intermetallic Nb₂Pd (P4/nmm), Cu substituting for Pd (Cu(Pd)), 1 out of 8
functional: MGGAC
density of states within about 0.4 eV of the Fermi level: 0.802 states/eV per atom